Computed values

Q: What does HSEsol give for Sr2MnCdO2Se2 (Cm, No. 8)?
A: The directionally averaged hole effective mass (harmonic mean) is 0.786 m0 and the maximum site-projected spin moment is 3.985 μ_B.

Task: estimate the r²SCAN result for LiCdP (R-3m) (remark: doubtful: two programs disagree under PBEsol).
Answer: directionally averaged hole effective mass (harmonic mean) 0.264 m0